Computed values

CoNiAs in No. 216 was studied in r²SCAN+rVV10, where its density of states within about 0.4 eV of the Fermi energy equals 0.691 states/eV per atom. Within HSE06, substitutional Au on the Pt site (AuPt) (site 1 of 4) in Ti2Pt9Ge in No. 123 (1 in 18) is found to have a density of states within about 0.4 eV of the Fermi energy of 0.306 states/eV per atom.